YScSb (P4/nmm) was studied in HSE06 (remark: doubtful: it includes the strain energy of another functional's geometry), where its E_f equals -1.03 eV per atom.

Within LDA, TiZr2Ga2 (P4/mbm) (remark: doubtful: it includes the strain energy of another functional's geometry) is found to have an E_f of -0.54 eV per atom.

Within SOGGA, As₃GeInZn (Cm, No. 8) (remark: doubtful: it includes the strain energy of another functional's geometry) is found to have an E_f of -0.09 eV per atom.

Within PBEsol, Pt₂Si₂Zr (P4/nmm, No. 129) is found to have an E_f of -0.97 eV per atom.

Within PBEsol, CrHfIrTi (I4/mmm, No. 139) is found to have an E_f of -0.45 eV per atom.

BiTeU (P4/nmm, No. 129) was studied in PET-OMat-S (machine-learned potential), where its E_f equals -0.39 eV per atom.

Nb3C2 (P4/mbm) was studied in r²SCAN-L, where its E_f equals -0.26 eV per atom.

Ag₂Cu₄Ni (R3m, No. 160) was studied in WC (remark: doubtful: it includes the strain energy of another functional's geometry), where its E_f equals 0.14 eV per atom.